Calculations on Au3NiSn4 (space group Pmma) with GGA-PBEsol yield a density of states N(E) averaged over approximately E_F ± 0.4 eV of 0.381 states/eV per atom.
With optB88-vdW, we obtain for SnGeSi4As8 (space group Pm) a density of states N(E) averaged over approximately E_F ± 0.4 eV of 0.267 states/eV per atom.
Calculations on HfWS2Se2 (space group P3m1) (at 2 GPa) with vdW-DF-cx yield a density of states N(E) averaged over approximately E_F ± 0.4 eV of 0.193 states/eV per atom.
Calculations on WMo2VS8 (space group Pmm2) ((100) plane strained biaxially by -2.25%) with rVV10 yield a density of states N(E) averaged over approximately E_F ± 0.4 eV of 0.244 states/eV per atom.
With GGA-PBE, we obtain for SrAl3Ga (space group Cmmm) a density of states N(E) averaged over approximately E_F ± 0.4 eV of 0.296 states/eV per atom and an energy difference ΔE with respect to the I-4m2 ordered configuration of -30.39 meV atom⁻¹.
With GGA-PBE, we obtain for Ti4Ta3VC8 (space group C2/m) (remark: doubtful: the average over energy may be far from the value at the Fermi level itself, and can even change the other way) a density of states N(E) averaged over approximately E_F ± 0.4 eV of 0.349 states/eV per atom.
With GGA-PBEsol, we obtain for NbAl5 (space group P6322) (remark: doubtful) a density of states N(E) averaged over approximately E_F ± 0.4 eV of 0.498 states/eV per atom.
With LDA, we obtain for Ge5C7 (space group Cm) ((010) plane strained biaxially by -2.25%) a density of states N(E) averaged over approximately E_F ± 0.4 eV of 0.132 states/eV per atom.